First-principles data

We ran HSE on Sc on Mg's site next to Ti on Mg's site in MgO (Fm-3m) (in its lowest form at each charge) (remark: the supercell may bias an open shell's anisotropy; not checked against measurements) and found that its formation energy change ΔE_form of the defect in charge state 0 for a -1.5% hydrostatic change in cell volume is 133 meV, its formation energy change ΔE_form of the defect in charge state 0 for a +1.5% hydrostatic change in cell volume is -127 meV, its strain-induced change in formation energy of the defect in charge state 0, most favourable orientation, (001) biaxial strain of -2% is 242 meV, its strain-induced change in formation energy of the defect in charge state 0, most favourable orientation, (001) biaxial strain of +2% is -217 meV, its strain-induced shift in formation energy for the lowest-energy defect orientation, uniaxial stress along [110], -1% strain, q = 0 is 14 meV and its strain-induced shift in formation energy for the lowest-energy defect orientation, uniaxial stress along [110], +1% strain, q = 0 is -82 meV.